[rVV10] Ge1 P2 Si1 in P3m1, 0.5 GPa: cell parameter a = 3.613 Å, length of lattice vector c = 8.247 Å, D_calc = 2.897 g/cc, average nearest-neighbor distance = 2.318 Å, minimum first-shell distance around P = 2.274 Å, distance from phosphorus to the furthest atom in its first coordination sphere = 2.418 Å
[PBE+U] mercury iron oxide (HgFeO2) in Fddd: cell parameter a = 9.272 Å, b-axis length = 9.289 Å, length of lattice vector c = 9.629 Å
[DFT-PBE] iridium platinum nickel silicide (Ir2PtNiSi4) in Pm, (100)-plane biaxial strain: -1.6%: cell parameter a = 5.439 Å, b-axis length = 3.463 Å, length of lattice vector c = 5.952 Å, D_calc = 11.12 g/cc, average nearest-neighbor distance = 2.381 Å, minimum first-shell distance around Ir = 2.371 Å
[DFT-PBEsol] Si7C in P-43m, +0.8% biaxial strain in the (111) plane: cell parameter a = 5.183 Å, D_calc = 2.488 g/cc, average nearest-neighbor distance = 2.127 Å, minimum first-shell distance around Si = 2.003 Å, distance from silicon to the furthest atom in its first coordination sphere = 2.337 Å, out-of-plane strain normal to (111) = -0.379 %